DFT results

Task: estimate the r²SCAN+rVV10 result for a single Na adatom on Pt(100).
Answer: shortest distance to an Pt atom at the transition state of the lowest-barrier hop 2.84 Å, saddle-point height over the outermost atom of the clean surface, lowest-energy hopping path 2.45 Å, q_Bader at the saddle point of the easiest hop 0.88 e and adatom spin moment magnitude (Hirshfeld) at the lowest-barrier hopping saddle point 0.00 μ_B

Q: What does r²SCAN on HSE06 geometries give for a vacancy–hafnium defect pair (VLa–HfLa) in hexagonal La2O3 (charge -3, spin 1/2, about C1 symmetry, nucleus: La with 7 O at 2.32 to 2.76 Å, 3.86 Å from the atom with the most spin) (remark: not fully relaxed; probably depends on the cell's size; the isotropic part lacks core polarization)?
A: The A_iso(¹³⁹La) is 19.2 MHz and the anisotropic ¹³⁹La hyperfine coupling constant b (A∥ = a + 2b) is -0.40 MHz.